Calculated properties

Compound & Symmetry & System & Functional & Mean outward shift of the defect site's first shell of neighbours [Å] & Largest shift of a host atom [Å] \\
\hline
Mg$_2$TaPd$_9$ & P4/mmm & V$_{\mathrm{Pd}}^{×}$ (site 1 of 4), 24-site supercell & r2SCAN & -0.059 & 0.093 \\
4H-GeC & - & V$_{\mathrm{Ge}}^{×}$ (site 1 of 2), 32-site supercell & r2SCAN & 0.198 & 0.212 \\
Hf$_6$GaBi$_2$ & P$\bar{6}$2m & Hf$_{\mathrm{Bi}}^{×}$, 27-site supercell & r2SCAN & -0.058 & 0.202 \\
Ti$_2$RuRh & Fm$\bar{3}$m & V$_{\mathrm{Ru}}^{×}$, 32-site supercell & r2SCAN & -0.060 & 0.060 \\
Ti2SiMoC4 & P3m1 & neutral Mo vacancy (site 1 of 2), 48-atom cell & r2SCAN & 0.231 & 0.298 \\
Ti$_{10}$PdSb$_5$ & C2 & Pd$_{\mathrm{Ti}}^{×}$ (6-fold site), 32-site supercell & r2SCAN & 0.009 & 0.059 \\
SnPt$_4$Se$_{10}$ & P$\bar{3}$m1 & V$_{\mathrm{Se}}^{×}$ (site 4 of 5), 45-site supercell & r²SCAN+D3(BJ) & -0.015 & 0.108 \\
Au4CuInSn6 & R3 & neutral Au vacancy (site 4 of 4), 24-atom cell & r2SCAN & -0.076 & 0.191 \\
Mg$_2$ZrPt$_3$ & P$\bar{3}$m1 & Zr$_{\mathrm{Pt}}^{×}$ (next to 4 Mg and 4 Zr), 36-site supercell & r2SCAN & 0.124 & 0.138 \\
PtAu$_2$Zn & P4/mmm & Zn$_{\mathrm{Pt}}^{×}$, 32-site supercell & r2SCAN & -0.005 & 0.121 \\
Sr$_2$Cu$_4$SnGe$_3$ & P$\bar{4}$m2 & V$_{\mathrm{Cu}}^{×}$ (site 2 of 3), 30-site supercell & r2SCAN & 0.041 & 0.134 \\
InAl$_5$As$_6$ & C2 & V$_{\mathrm{As}}^{×}$ (next to 3 Al and 1 In), 48-site supercell & HSE06 & -0.181 & 0.932 \\